DFT results

We ran DFT (PBEsol) on zincospiroffite (Zn2Te3O8) (biaxially strained by +1% in the (001) plane) (remark: doubtful) and found that its hole mass (harmonic mean over directions) is 3.510 m_e.
We ran DFT-LDA on monoclinic Ga2Al2SiO8 (space group Cm) (biaxially strained by -0.75% in the (001) plane) and found that its hole mass (harmonic mean over directions) is 3.506 m_e.
We ran DFT (PBEsol) on SrAl2TiO6 (space group P4/mmm) (on the lattice of SrAl2ZrO6) (remark: doubtful) and found that its hole mass (harmonic mean over directions) is 0.640 m_e.
When monoclinic LiCu3Al4O8 (space group C2) (biaxially strained by -0.5% in the (010) plane) is calculated with DFT (PBEsol) (remark: doubtful), the hole mass (harmonic mean over directions) is 6.068 m_e.
We ran DFT (PBEsol) on orthorhombic Sn3GeO8 (space group Cmmm) (uniaxially strained by +2% along [010], zero transverse strain) and found that its hole mass (harmonic mean over directions) is 1.443 m_e, its energy relative to the unstrained cell is 5.091 meV/atom and its uniaxial stress, positive in tension is 7.403 GPa.
We ran DFT (PBE) on orthorhombic K2Au2I3Cl3 (space group Fmm2) and found that its hole mass (harmonic mean over directions) is 0.175 m_e.
When orthorhombic GaAl2P3 (space group Imm2) is calculated with r2SCAN+rVV10, the hole mass (harmonic mean over directions) is 0.318 m_e.
When spinel CdAl2O4 (space group Fd-3m) (-0.8% uniaxial strain along [001]) is calculated with DFT-LDA (remark: doubtful), the hole mass (harmonic mean over directions) is 0.720 m_e.
When hexagonal BaLa3As3S (space group P-6m2) is calculated with DFT (PBE), the hole mass (harmonic mean over directions) is 0.371 m_e.
When trigonal TiGeSi2O8 (space group P3m1) (pressure: 5 GPa) is calculated with r2SCAN meta-GGA, the hole mass (harmonic mean over directions) is 1.845 m_e.
We ran LAK on LiScF4 (space group R-3m) (+3% shear strain between [0001] and [1-100]) (remark: doubtful) and found that its hole mass (harmonic mean over directions) is 2.462 m_e.
We ran rev-vdW-DF2 on rhombohedral BaHgF4 (space group R-3m) (remark: doubtful) and found that its hole mass (harmonic mean over directions) is 2.507 m_e.
We ran PW91 on orthorhombic Mg2ZrTiO6 (space group Pmm2) (remark: doubtful) and found that its hole mass (harmonic mean over directions) is 1.393 m_e.
We ran DFT (PBE) on monoclinic Si2GeO6 (space group C2) (biaxially strained by +2.25% in the (001) plane, cell otherwise fixed) (remark: doubtful) and found that its hole mass (harmonic mean over directions) is 3.362 m_e.
We ran DFT-LDA on tetragonal Ba2ZrHfO6 (space group P4/mmm) (remark: doubtful) and found that its hole mass (harmonic mean over directions) is 1.156 m_e.
When hexagonal yttrium orthoscandate (space group P6_3/mmc) is calculated with DFT (PBE) (remark: doubtful), the hole mass (harmonic mean over directions) is 1.401 m_e.